Computed values

formula	symmetry	case	method	surface energy [J/m²]
Li-Sc-Pt compound LiSc<sub>3</sub>Pt<sub>4</sub>	P4/mmm, #123	(104) surface	r2SCAN+rVV10	1.59